Calculated properties

BaSi₇P₁₀ (No. 1) by PBEsol, with HSE06's band energies => m*_DOS,h (HSE06 bands) 2.35 mₑ, n-type weighted mobility μ_n(m_d*/m_0)^(3/2) 61 cm²/(V s)